Calculations on magnesium aluminate (space group Fd-3m, no. 227) (spinel structure, tensile strain along [110], other stress components free to relax) with r²SCAN (remark: past the first instability in r2SCAN) yield a distance between the Mg-O neighbours that the load stretches most (at 17.5% tensile strain) of 2.114 Å, a distance between the Mg-O neighbours that the load stretches most (at 20% tensile strain) of 2.160 Å, a distance between the Mg-O neighbours that the load stretches most (at 22.5% tensile strain) of 2.214 Å, a distance between the Mg-O neighbours that the load stretches most (at 25% tensile strain) of 2.269 Å, a distance between the Mg-O neighbours that the load stretches most (at 27.5% tensile strain) of 2.327 Å and a distance between the Mg-O neighbours that the load stretches most (at 30% tensile strain) of 2.386 Å.